First-principles data

| Formula | Space group | measured | Method | Result |
|---|---|---|---|---|
| As2 Ca1 Hg2 | P-3m1 | - | r2SCAN | density 7.95 g/cm³; energy above competing phases 68 meV/atom; cohesive energy 2.21 eV/atom; states at Fermi level 0.03 per eV per atom |
| Fe2 Pd2 Pt1 | I4/mmm | - | r2SCAN | density 12.28 g/cm³; energy above competing phases 2 meV/atom; cohesive energy 4.86 eV/atom; states at Fermi level 0.58 per eV per atom |
| Ag2 Ge1 Hg2 O5 | P-4 | - | r2SCAN+rVV10 | density 8.48 g/cm³; energy above competing phases 73 meV/atom; cohesive energy 3.35 eV/atom; states at Fermi level 0.13 per eV per atom |
| Bi5 Ge2 | P2_1/m | - | r2SCAN+rVV10 | density 8.69 g/cm³; energy above competing phases 39 meV/atom; cohesive energy 2.94 eV/atom; states at Fermi level 0.08 per eV per atom |
| scandium(III) telluride | R-3c | Sc2Te3 (hexagonal): density 5.29 g/cm³ (298 K); Sc2Te3 (phase not stated): cohesive energy 4.38 eV per atom (heats of formation) | r2SCAN+rVV10 | density 5.22 g/cm³; energy above competing phases 37 meV/atom; cohesive energy 4.59 eV/atom |
| Al3 Be6 Ca2 Mg1 P9 | P6_3 | - | r2SCAN | density 2.40 g/cm³; energy above competing phases 107 meV/atom; cohesive energy 3.98 eV/atom |
| Mg3 O2 S1 | C2/m | - | r2SCAN+rVV10 | density 2.77 g/cm³; energy above competing phases 76 meV/atom; cohesive energy 4.88 eV/atom |
| Ba2 Se5 V2 | P-1 | - | r2SCAN | density 5.19 g/cm³; energy above competing phases 40 meV/atom; cohesive energy 4.47 eV/atom; states at Fermi level 0.28 per eV per atom |
| Cu3 La1 Sb2 | Cmcm | - | r2SCAN+rVV10 | density 7.97 g/cm³; energy above competing phases 160 meV/atom; cohesive energy 4.11 eV/atom; states at Fermi level 0.29 per eV per atom |
| Cu2 Mo1 O5 | C2/m | - | r2SCAN+U | density 4.69 g/cm³; energy above competing phases 28 meV/atom |
| Al1 As4 Mn3 Mo1 | Cmc2_1 | - | r2SCAN+rVV10 | density 6.06 g/cm³; energy above competing phases 80 meV/atom; cohesive energy 3.97 eV/atom; states at Fermi level 0.38 per eV per atom |
| MnNiAs | F-43m | - | r2SCAN | density 7.10 g/cm³; energy above competing phases -11 meV/atom; cohesive energy 4.00 eV/atom; states at Fermi level 0.29 per eV per atom |
| silicon monoselenide | P222_1 | - | r2SCAN+rVV10 | density 3.73 g/cm³; energy above competing phases 33 meV/atom; cohesive energy 4.10 eV/atom |
| LaCu5Si | Cmcm | - | r2SCAN | density 7.72 g/cm³; energy above competing phases 89 meV/atom; cohesive energy 4.22 eV/atom; states at Fermi level 0.42 per eV per atom |
| Mo1 Ni3 Ti4 | Pmm2 | - | r2SCAN | density 6.73 g/cm³; energy above competing phases 173 meV/atom; cohesive energy 4.96 eV/atom; states at Fermi level 0.84 per eV per atom |
| CuGa3O6 | Pmna | - | r2SCAN | density 5.68 g/cm³; energy above competing phases 80 meV/atom; cohesive energy 4.59 eV/atom |